compound & space group & case & theory & remark & result & measured \\
\hline
CaSnPb2 & P4/mmm & - & DFT-PBEsol & doubtful & ⟨v$_{F}$⟩ 5.670 10⁵ m/s & - \\
As & Pm-3m & - & WC & - & ⟨v$_{F}$⟩ 16.82 10⁵ m/s & - \\
trigonal CuAgIr & P3m1, trigonal & - & DFT-r2SCAN & doubtful & ⟨v$_{F}$⟩ 4.068 10⁵ m/s & - \\
cubic Pb$_{3}$Sr & Pm$\bar{3}$m, cubic & - & SCAN & doubtful & ⟨v$_{F}$⟩ 5.520 10⁵ m/s & - \\
Cu3Au-type Cu$_{3}$Pd & - & P4/mmm starting geometry (form 2) & DFT-r2SCAN & doubtful & ⟨v$_{F}$⟩ 6.783 10⁵ m/s & - \\
cubic AlLa$_{3}$ & Pm$\bar{3}$m, cubic & same cell size and shape as La$_{3}$Sn & DFT-PBEsol & doubtful & ⟨v$_{F}$⟩ 3.058 10⁵ m/s & - \\
Ni2SnBi & P-6m2 & on the lattice of Cu2SnBi & DFT-PBE & doubtful & ⟨v$_{F}$⟩ 5.940 10⁵ m/s & - \\
cubic AuLi & Pm$\bar{3}$m, cubic & same cell size and shape as LiHg & DFT-r2SCAN & doubtful & ⟨v$_{F}$⟩ 11.47 10⁵ m/s & - \\
cubic LaGe$_{3}$ & Pm$\bar{3}$m, cubic & - & DFT-PBEsol & doubtful & ⟨v$_{F}$⟩ 6.050 10⁵ m/s & - \\
body-centered cubic Ag & - & - & DFT-r2SCAN & - & ⟨v$_{F}$⟩ 14.41 10⁵ m/s & - \\
rhombohedral Fe$_{2}$PBr & R$\bar{3}$m, rhombohedral & pressure: 6 GPa & DFT-PBE & - & ⟨v$_{F}$⟩ 1.451 10⁵ m/s; highest spin moment of any atom 1.103 μ_B & - \\
NiBN2 & P-6m2 & - & DFT-PBE & doubtful & ⟨v$_{F}$⟩ 3.678 10⁵ m/s & - \\
delafossite CoPdO$_{2}$ & - & - & DFT-PBE & - & ⟨v$_{F}$⟩ 4.615 10⁵ m/s & - \\
tetragonal NiGeSe$_{2}$ & P4mm, tetragonal & - & r2SCAN+rVV10 & - & ⟨v$_{F}$⟩ 4.789 10⁵ m/s & - \\
V2MoRu & Fm-3m & - & DFT-r2SCAN & doubtful & ⟨v$_{F}$⟩ 3.064 10⁵ m/s & - \\
trigonal InAgOS & P3m1, trigonal & - & DFT (LDA) & doubtful & ⟨v$_{F}$⟩ 2.911 10⁵ m/s & - \\
L10 PtNi & P4/mmm, tetragonal & - & DFT (LDA) & - & ⟨v$_{F}$⟩ 2.996 10⁵ m/s; energy relative to the CuPt-type phase -52.60 meV atom⁻¹ & - \\
cubic NbN & - & - & DFT-PBE & - & ⟨v$_{F}$⟩ 8.641 10⁵ m/s & - \\
trigonal Ge$_{3}$C & P3m1, trigonal & under biaxial strain of -0.8% in the (0001) plane & DFT (LDA) & doubtful & ⟨v$_{F}$⟩ 4.679 10⁵ m/s & - \\
rhombohedral GeVCSn & R3m, rhombohedral & pressure: 2 GPa & rev-vdW-DF2 & - & ⟨v$_{F}$⟩ 5.086 10⁵ m/s & - \\
W & Im-3m & - & revPBE & - & ⟨v$_{F}$⟩ 7.812 10⁵ m/s & - \\
hexagonal Ti$_{2}$SiGe & P$\bar{6}$m2, hexagonal & - & rev-vdW-DF2 & - & ⟨v$_{F}$⟩ 3.134 10⁵ m/s & - \\
hexagonal ZrNbN$_{2}$ & P$\bar{6}$m2, hexagonal & - & DFT (LDA) & doubtful & ⟨v$_{F}$⟩ 4.299 10⁵ m/s & - \\
cubic SnAuCdLi & F$\bar{4}$3m, cubic & same cell size and shape as LiInAuSn & DFT-r2SCAN & doubtful & ⟨v$_{F}$⟩ 10.35 10⁵ m/s & - \\
orthorhombic AgCa & Cmcm, orthorhombic & - & revTPSS & doubtful & ⟨v$_{F}$⟩ 5.416 10⁵ m/s & - \\
InAlNSb & R3m & - & SCAN & doubtful & ⟨v$_{F}$⟩ 4.451 10⁵ m/s & - \\
hexagonal SnCu$_{3}$ & P$\bar{6}$m2, hexagonal & - & DFT-PBEsol & doubtful & ⟨v$_{F}$⟩ 7.522 10⁵ m/s & - \\
hexagonal ZrN & P6$_{3}$/mmc, hexagonal & - & DFT-PBEsol & doubtful & ⟨v$_{F}$⟩ 5.730 10⁵ m/s & - \\
NiAs-type MnTe & - & under biaxial strain of +0.8% in the (0001) plane & WC & - & ⟨v$_{F}$⟩ 2.670 10⁵ m/s; highest spin moment of any atom 4.083 μ_B & unstrained MnTe (NiAs type, P63/mmc): ordered moment 5 μB (for Mn) \\
L21 Co$_{2}$FeGe & - & - & DFT-PBE & - & ⟨v$_{F}$⟩ 2.881 10⁵ m/s; highest spin moment of any atom 2.859 μ_B & - \\
α-MnS & Fm-3m & on the lattice of MnSe & DFT (LDA) & - & ⟨v$_{F}$⟩ 5.271 10⁵ m/s; DOS spin polarization near E$_{F}$ -14.71 %; highest spin moment of any atom 3.901 μ_B & unstrained MnS (α, Fm-3m): ordered moment 5 μB (for Mn, low temperature, neutron diffraction) \\
tetragonal Al$_{2}$AsSb & P4/mmm, tetragonal & pressure: 2 GPa & DFT (LDA) & doubtful & ⟨v$_{F}$⟩ 6.298 10⁵ m/s & - \\